Q: What does PBEsol on HSE06 geometries give for B on Si's site next to N on Si's site in diamond cubic Si in Fd-3m (charge -1, spin 1/2, about C3v symmetry, nucleus: Si with 4 Si at 2.36 to 2.38 Å, 3.78 Å from the atom with the most spin, mean of 6 alike) (remark: sensitive to the k-mesh; the isotropic part lacks core polarization)?
A: The A_iso(²⁹Si) is -6.63 MHz and the A_dip(²⁹Si) (A∥ = A_iso + 2A_dip) is -0.90 MHz.